An O atom (of a hydroxyl; neighbours Zn at 2.05 Å (which has 4 O), In at 2.16 Å (5 O); H at 0.962 Å; 0.96 Å from the defect) at interstitial H (charge -1; as a hydroxyl; nearest metals Zn at 2.7 Å, In at 2.8 Å, Ga at 2.8 Å, In at 3.0 Å and Zn at 3.1 Å) in InGaZnO<sub>4</sub> in a low-density amorphous state at 5.24 g/cm³ was studied in r2SCAN meta-GGA (remark: not checked against measurements; a learned potential made the glass; metals trap two of the electrons, and in HSE06 such forms are almost never as stable as charge +1; includes a lasting rearrangement of the glass; without the cell's charged background, about 0.2 eV higher per unit of positive charge; with the core hole its sign may differ), where its initial-state oxygen 1s core-electron binding energy minus its mean value in the film without defects equals 0.64 eV and its change in the atom's initial-state O 1s binding energy on introducing the defect equals 0.61 eV.

the gas-phase dissociative electron attachment e⁻ + SiCpCl3 → SiCpCl2 + Cl⁻ was studied in ωB97M-V//ωB97X-D3(BJ) (remark: not checked against measurements), where its 0 K thermochemical threshold energy equals 1.26 eV.